formula & symmetry & system & experiment & theory & remark & result \\
\hline
ordered TiSi0.5Ge0.5 & P-6m2, no. 187 & (0001) in-plane biaxial strain of -2.4% & - & optB88-vdW & - & lowest q = 0 optical phonon frequency ν_opt (minus sign if imaginary) 167.8 1/cm \\
AgLuS2 & R-3m, no. 166 & - & - & vdW-DF & - & lowest q = 0 optical phonon frequency ν_opt (minus sign if imaginary) 32.62 1/cm \\
BaAl2ZrO6 & Imm2 & - & - & rigid-ion Morse (force field) & - & lowest q = 0 optical phonon frequency ν_opt (minus sign if imaginary) -178.6 1/cm \\
Al2SeS & P-6m2 & - & - & PET-OMat-S+D3(BJ) (machine-learned potential) & - & lowest q = 0 optical phonon frequency ν_opt (minus sign if imaginary) 27.39 1/cm \\
AlP & P6_3/mmc, no. 194 & - & - & GFN1-xTB (tight binding) & doubtful: it relaxed to a cell whose proportions differ from the given one's by over 8% & lowest q = 0 optical phonon frequency ν_opt (minus sign if imaginary) -107.9 1/cm \\
ordered HgS0.5Se0.25Te0.25 & R3m, no. 160 & - & - & Stillinger-Weber (force field) & - & lowest q = 0 optical phonon frequency ν_opt (minus sign if imaginary) 30.70 1/cm \\
ScZnAlO4 & R3m, no. 160 & - & - & MACE-MPA-0 (machine-learned potential) & - & lowest q = 0 optical phonon frequency ν_opt (minus sign if imaginary) 104.4 1/cm \\
SOD-MgO & - & (001) in-plane biaxial strain of -1% & unstrained MgO (Fm-3m): electronic permittivity = 3 (from n squared) & DFT-PBE & - & lowest q = 0 optical phonon frequency ν_opt (minus sign if imaginary) 186.0 1/cm; mean electronic dielectric constant ε∞ 2.591 \\
ZrSiO4 & I4_1/amd, no. 141 & -4.5% strain along the [110] axis, no transverse cell relaxation & unstrained ZrSiO4 (zircon, I41/amd): electronic permittivity = 3.84 (at optical frequencies, approximate), refractive index = 1.926 (at 589 nm, natural mineral) & DFT-PBE & - & lowest q = 0 optical phonon frequency ν_opt (minus sign if imaginary) 95.26 1/cm; mean electronic dielectric constant ε∞ 4.144; directionally averaged long-wavelength refractive index 2.036 \\
ordered Sn0.25Si0.75O2 & C2, no. 5 & - & - & MACE-MPA-0+D3(BJ) (machine-learned potential) & - & lowest q = 0 optical phonon frequency ν_opt (minus sign if imaginary) 74.25 1/cm \\
fluorite-type CoSi2 & Fm-3m, no. 225 & - & - & DFT-PBE & - & lowest q = 0 optical phonon frequency ν_opt (minus sign if imaginary) 324.9 1/cm \\
SnWO5 & I4mm, no. 107 & - & - & PET-OMat-S (machine-learned potential) & - & lowest q = 0 optical phonon frequency ν_opt (minus sign if imaginary) -149.0 1/cm \\
YSc2N3 & P-3m1 & +1.6% uniaxial strain along [1-100] & - & DFT-PBEsol & - & lowest q = 0 optical phonon frequency ν_opt (minus sign if imaginary) 148.8 1/cm \\
wurtzite InP & - & - & - & DFT-PBE & - & lowest q = 0 optical phonon frequency ν_opt (minus sign if imaginary) 52.43 1/cm \\
Cu3TeS3Cl & R3m, no. 160 & (0001) in-plane biaxial strain of -0.8% & - & SevenNet-0 (machine-learned potential) & - & lowest q = 0 optical phonon frequency ν_opt (minus sign if imaginary) 46.24 1/cm \\
ordered Nb0.5Ta0.5N & P-3m1, no. 164 & - & - & rev-vdW-DF2 & - & lowest q = 0 optical phonon frequency ν_opt (minus sign if imaginary) 172.4 1/cm \\